Simulation summary

Task: estimate the PBE result for a 2D sheet of CNb2O2.
Answer: work function 5.75 eV

Q: What does r2SCAN give for a 2D sheet of NbS4W?
A: The work function is 6.05 eV.

Task: estimate the PBEsol result for a 2D sheet of AsBrV (ε_biax = +3% in plane) (remark: doubtful).
Answer: work function 4.20 eV

Q: What does PBE give for a sheet of SnSTe (remark: doubtful)?
A: The work function is 5.52 eV.

Q: What does LDA give for a 2D sheet of MoNbSe2Te2 (ε_biax = -3% in plane) (remark: doubtful)?
A: The work function is 5.17 eV.

Task: estimate the LDA result for a 2D sheet of Ga2Ge2S5 (with the lattice vectors of Sc2Ge2S5).
Answer: work function 5.79 eV

Task: estimate the rSCAN result for a sheet of ReSeTe (remark: doubtful).
Answer: work function 3.72 eV

Q: What does PBE give for a 2D sheet of Se8SnTi3 (ε_biax = -1% in plane)?
A: The work function is 5.29 eV.

Task: estimate the PBEsol result for a sheet of IrAsI (+3% biaxial strain in its plane) (remark: doubtful).
Answer: work function 4.05 eV

Q: What does PBEsol give for a 2D sheet of MoReSe4?
A: The work function is 4.34 eV.

Task: estimate the PBEsol result for a 2D sheet of Br2Ca2CuO2 (ε_biax = +2.4% in plane).
Answer: work function 5.64 eV

Task: estimate the PBE result for a sheet of InSbTe3.
Answer: work function 5.02 eV

Q: What does PW91 give for a 2D sheet of MoReS4?
A: The work function is 4.54 eV.

Q: What does PBEsol give for a 2D sheet of Hf2Se6V (ε_biax = -1.2% in plane)?
A: The work function is 5.35 eV.

Task: estimate the PBEsol result for a 2D sheet of MoTe2.
Answer: work function 4.51 eV

Task: estimate the r2SCAN result for a 2D sheet of HfSTe.
Answer: work function 5.02 eV

Task: estimate the PBE result for a 2D sheet of HfNbSe6Zr (ε_biax = +1.5% in plane).
Answer: work function 5.13 eV

Task: estimate the r2SCAN result for a 2D sheet of NbPdTaTe6.
Answer: work function 4.71 eV

Q: What does PBE give for a sheet of TaSnS2Se2?
A: The work function is 5.41 eV.

Task: estimate the PBE result for a 2D sheet of SeTeZr (remark: doubtful).
Answer: work function 4.89 eV

Task: estimate the PBE result for a sheet of NbSe2.
Answer: work function 5.57 eV

Q: What does PBEsol give for a 2D sheet of NiO (ε_biax = -0.75% in plane)?
A: The work function is 4.91 eV.

Task: estimate the r2SCAN result for a 2D sheet of CIY.
Answer: work function 4.35 eV

Task: estimate the PBE result for a 2D sheet of AlGaMnS4 (uniaxially strained in-plane by +4.5%, normal to a shortest lattice vector, remaining dimensions unchanged) (remark: doubtful).
Answer: work function 3.78 eV

Task: estimate the HSE03 result for a 2D sheet of CuTe (remark: doubtful: this k-mesh is coarse for a metal).
Answer: work function 4.72 eV

Task: estimate the HSE06 result for a 2D sheet of HfMoSe4 (with the lattice vectors of VMoSe4) (remark: doubtful: this k-mesh is coarse for a metal).
Answer: work function 5.84 eV

Q: What does r2SCAN give for a 2D sheet of Mo2ReS3Se3 (ε_biax = +0.75% in plane) (remark: doubtful)?
A: The work function is 4.29 eV.

Task: estimate the r2SCAN result for a sheet of Ga2SeTe2 (on the lattice of Sc2SeTe2).
Answer: work function 5.53 eV

Task: estimate the PBEsol result for a 2D sheet of FeO4Rh (with the lattice vectors of FeCoO4).
Answer: work function 7.29 eV

Task: estimate the vdW-DF-C09 result for a 2D sheet of LaLuTe6 (ε_biax = +1.5% in plane).
Answer: work function 5.32 eV

Task: estimate the PBEsol result for a 2D sheet of Se2Te2TiZr (with the lattice vectors of HfZrSe2Te2).
Answer: work function 5.20 eV

Q: What does PBEsol give for a 2D sheet of SeSnTe (with the lattice vectors of WTeSe) (remark: doubtful)?
A: The work function is 4.43 eV.